compound & space group & case & method & result \\
\hline
L12 FeNi3 & Pm-3m, cubic & sodium substitutional on nickel (Na_{Ni}), on 1 of 24 sublattice sites & HSE06 hybrid DFT & electronic density of states near the Fermi level (within about 0.4 eV) 0.180 states/eV per atom; spin polarization P close to the Fermi level 21.83 %; total spin magnetic moment of the cell 46.09 Bohr magnetons; maximum local spin moment 3.501 Bohr magnetons \\
MoSeTe3Ti & P3m1, trigonal & - & HSE12s & electronic density of states near the Fermi level (within about 0.4 eV) 0.148 states/eV per atom \\